Computed values

1. Cs$_{3}$NbTe$_{4}$ (Pnma, orthorhombic): HSE06 calculated E$_{g}$ 2.13 eV
2. MgMn$_{3}$Au$_{2}$Te$_{12}$ (Pm, monoclinic): r²SCAN shear modulus 17 GPa, Young's modulus 44 GPa
3. WMoTe$_{4}$ (Pmmn, orthorhombic): r2SCAN+rVV10 calculated E$_{g}$ 0.93 eV
4. Sn2TeS (P21/m): r2SCAN+rVV10 atomic volume 28.7 Å³ per atom
5. AgAu2ScGa2O6 (C2/m): r²SCAN compression modulus 159 GPa
6. K2Zn3H8 (P4bm): DD-r2SCANH with spin-orbit coupling excess of the smallest direct bandgap over the fundamental bandgap at the DD-r2SCANH level 0.18 eV
7. NaCa3SiS3 (Pban): r²SCAN compression modulus 49 GPa
8. Sc17RuTaMo2O36 (P1): r²SCAN (remark: the magnetic order is undecided) site magnetic moment (max.) 2.12 μB, net magnetization 0.07 T, energy gain of the FM state over the most stable alternative spin configuration 0.0 meV per magnetic atom
9. ZnBeSnGeN$_{4}$ (Pc, monoclinic): HSE06 calculated E$_{g}$ 2.84 eV
10. CaCo$_{2}$Si$_{2}$ (I4/mmm, tetragonal): r²SCAN atomic volume 14.8 Å³ per atom
11. Sr$_{4}$ZnPbN$_{2}$ (Cmmm, orthorhombic): r2SCAN+rVV10 enthalpy of formation -0.68 eV per atom
12. CuNb$_{29}$N$_{50}$ (Amm2, orthorhombic): r²SCAN atomic volume 12.9 Å³ per atom
13. graphane (CH) (P$\bar{3}$m1, trigonal): r2SCAN+D4 crystallographic density D$_{x}$ 1.68 g/cm3, decomposition energy (negative if stable) 49 meV per atom
14. Cs$_{2}$BaZn$_{4}$Ga$_{4}$Sb$_{8}$O$_{32}$ (P$\bar{4}$, tetragonal): r²SCAN decomposition energy (negative if stable) 43 meV per atom
15. LaO(NO$_{3}$) (R32, rhombohedral): r²SCAN enthalpy of formation -1.80 eV per atom
16. CaIn2O4 (Fd-3m): GGA-PBEsol net magnetic moment μ 0.00 μ_B/atom
17. K$_{2}$Si$_{2}$O$_{5}$ (Pccn, orthorhombic): r2SCAN, for its lowest face specific surface energy 0.44 J/m², surface IP 3.93 eV
18. InSiAsO$_{6}$ (P312, trigonal): an optimally tuned hybrid (PBE-based) optimally tuned α$_{SR}$ 28.1 %, ⟨r²⟩ − ⟨r⟩² of the Wannier function used for tuning 0.81 Å²
19. CsAlSi$_{3}$P$_{4}$ (P2$_{1}$/m, monoclinic): vdW-DF-cx calculated E$_{g}$ 1.39 eV
20. BaAg$_{2}$SiSe$_{4}$ (I222, orthorhombic): a fit to the RPA's screening (on r2SCAN's bands) screening wavenumber 1.24 Å⁻¹
21. Ba$_{16}$LaCu$_{7}$TaTe$_{7}$O$_{48}$ (Cmmm, orthorhombic): r2SCAN+U (remark: the magnetic order is undecided) site magnetic moment (max.) 0.73 μB, net magnetization 0.01 T, energy gain of the FM state over the most stable alternative spin configuration -14 meV per magnetic atom
22. LaCuSb$_{2}$ (P4/nmm, tetragonal): GGA-PBEsol atomic volume 24.0 Å³ per atom
23. B$_{7}$AsP$_{6}$ (C2, monoclinic): HSE06 calculated E$_{g}$ 1.94 eV
24. W2FeOsGe2 (P-4m2): HSEsol enthalpy of formation 0.15 eV per atom